Calculated properties

Task: estimate the PBEsol on r2SCAN+rVV10 geometries result for the 8-formula-unit perovskite CaTiO3 cell containing 1 La and 1 Li in place of Ca atoms (lowest arrangement found, stress-free, space group Pm, pseudocubic axes a ≤ b ≤ c) (remark: not checked against measurements).
Answer: average Born effective charge of Ca along the a axis 2.45 e, average Born effective charge of Ca along the b axis 2.39 e, avg. Ca Born effective charge (BEC, cc component) 2.55 e, average Born effective charge of La along the a axis 4.02 e, average Born effective charge of La along the b axis 4.40 e and avg. La Born effective charge (BEC, cc component) 4.02 e

Task: estimate the PBEsol on r2SCAN+rVV10 geometries result for the 8-formula-unit CaTiO3 perovskite supercell with 6 Ba substituted for Ca and 6 Hf for Ti (one quasi-random cell, stress-free, space group P1, pseudocubic axes a ≤ b ≤ c) (remark: not checked against measurements).
Answer: average Born effective charge of Ca along the a axis 2.60 e, average Born effective charge of Ca along the b axis 2.64 e, avg. Ca Born effective charge (BEC, cc component) 2.46 e, average Born effective charge of Ba along the a axis 2.75 e, average Born effective charge of Ba along the b axis 2.74 e and avg. Ba Born effective charge (BEC, cc component) 2.75 e